Computed values

AgZnGaSe3 (C222)
functional: r²SCAN+rVV10
magnetic moment: 0.00 μB per atom

HgGa2Se2 (R-3m)
functional: optB86b-vdW
magnetic moment: 0.00 μB per atom